GW (G₀W₀@r2SCAN) gives KO₂Cl (space group Cmcm, No. 63) a theoretical maximum bandgap in the neighbourhood of the Fermi energy of 5.773 eV and a theoretical highest occupied to lowest unoccupied eigenvalue gap of 5.773 eV.

vdW-DF2 predicts that a lead-on-copper substitution (Pb_Cu) in RbUCuS₃ (space group Cmcm, No. 63) (1-in-6 replacement) has a DOS within ~0.4 eV of E_F of 0.601 states/eV per atom, a spin polarization near the Fermi level of 87.48 %, a total magnetic moment per cell of 13 μ_B and a maximum spin magnetic moment on a single atom of 2.139 μ_B.

AM05 gives a neutral lead vacancy (V_Pb) (site 2 of 3) in MgPb₃S₃Se (space group P1, No. 1) (32-atom supercell, referenced to the pure elements) (remark: doubtful: it includes the strain energy of another functional's geometry) a defect formation enthalpy ΔH_f of 2.45 eV.

DFT-r2SCAN predicts that the neutral phosphorus self-interstitial (Pᵢ) in RbVP₂S₇ (space group C2, No. 5) (33-atom supercell) has a total magnetic moment per cell of 5 μ_B and a maximum spin magnetic moment on a single atom of 1.791 μ_B.

DFT-r2SCAN predicts that a silicon-on-germanium substitution (Si_Ge) in HfTaGe (space group I4/mmm, No. 139) (1-in-10 replacement) has an a of 3.850 Å, a lattice constant c of 14.71 Å, an average distance from the dopant site to its 9 nearest neighbors of 2.751 Å and a volume change per atom of -0.283 %.

AM05 predicts that a neutral Zn vacancy (site 1 of 3) in CdZnSe2 (space group C2) (36-atom cell) (remark: doubtful: the moment doesn't fit the electron count, so bands are partly filled on this k-mesh) has a total magnetic moment per cell of 0.924 μ_B and a maximum spin magnetic moment on a single atom of 0.204 μ_B.

DFT-PBEsol predicts that neutral iridium on the platinum site (Ir_Pt) (next to 8 Al and 4 Ir) in IrPt₂Al₃ (space group I4/mmm, No. 139) (24-atom supercell) has a DOS within ~0.4 eV of E_F of 0.224 states/eV per atom.

DFT-HSE06 gives a neutral Y vacancy in La2YSc (space group Cm) (36-atom cell, from the pure elements) (remark: doubtful: it includes the strain energy of another functional's geometry) a defect formation enthalpy ΔH_f of 1.21 eV.

vdW-DF2 predicts that VPt8 (space group I4/mmm) has a DOS within ~0.4 eV of E_F of 1.067 states/eV per atom.

r2SCAN+SOC predicts that a (110)-oriented HfIrSn surface (space group F4̄3m, No. 216) (d_slab = 8.9 Å) has a vacuum work function of 4.13 eV.

optB88-vdW predicts that a (112̄0)-oriented TaMo₂C surface (space group P6₃/mmc, No. 194) (d_slab = 7.5 Å) has a DOS within ~0.2 eV of E_F of 0.826 states/eV per atom.

DFT-r2SCAN gives Zr4NbZn3 (space group P4/mmm) an incompressibility of 112 GPa.

r2SCAN+SOC predicts that the (100) surface of HfAgGe2 (space group P4/nmm) (9.6 Å film) has a DOS within ~0.2 eV of E_F of 0.553 states/eV per atom.

HISS predicts that a (100)-oriented Ga₅NPAs₃ surface (space group Imm2, No. 44) (d_slab = 7.6 Å) has a theoretical bandgap of 1.24 eV.

DFT-r2SCAN predicts that SrV₂O₆ (space group C2/m, No. 12) has a ΔE_f of -2.82 eV per atom.

HSEsol predicts that a thin film exposing the (101) face of GdCo₂B₂ (t ≈ 10 Å, outermost Co atoms replaced with Ir) has a DOS within ~0.2 eV of E_F of 0.235 states/eV per atom, a spin polarization near the Fermi level of 33.44 % and a maximum spin magnetic moment on a single atom of 7.094 μ_B.

N12-SX gives a thin film exposing the (112̄0) face of BaTiF₆ (around 7 Å in thickness) a theoretical bandgap of 6.90 eV.

PET-OMAD-S (machine-learned potential) gives Zr₂Zn₃ (space group Fdd2, No. 43) a cell volume per atom of 17.1 Å3/atom.

OFR2 gives PtAg₃ (space group P6̄m2, No. 187) a DOS within ~0.4 eV of E_F of 0.337 states/eV per atom.

DFT-HSE06 gives the (100) surface of Cs2CuBrCl6 (space group I4/mmm) (15.0 Å film) a theoretical lowest direct bandgap of 1.588 eV.

DFT-PBEsol predicts that a (010)-oriented Tl₂Cu₂ZrS₄ surface (space group C2/m, No. 12) (d_slab = 5.6 Å) has a theoretical lowest direct bandgap of 0.979 eV.

BLYP gives a (100)-oriented LaFeCN surface (space group P4/nmm, No. 129) (d_slab = 9.0 Å) (remark: doubtful: it includes the strain energy of another functional's geometry) a surface formation energy of 1.44 J m⁻².

r2SCAN+rVV10 gives a neutral astatine vacancy (V_At) (site 2 of 2) in BiAt (space group C2/m, No. 12) (24-atom supercell) a theoretical maximum bandgap in the neighbourhood of the Fermi energy of 0.357 eV and a theoretical highest occupied to lowest unoccupied eigenvalue gap of 0.000 eV.

DFT-r2SCAN predicts that V₆Mo (space group P1̄, No. 2) has an a of 4.229 Å, a cell length b of 4.976 Å, a lattice constant c of 5.034 Å, a calculated density of 6.998 g/cm^3, an average nearest-neighbor distance ⟨d_NN⟩ of 2.563 Å and a mean separation ⟨d⟩ between molybdenum and its 8 closest neighbors of 2.592 Å.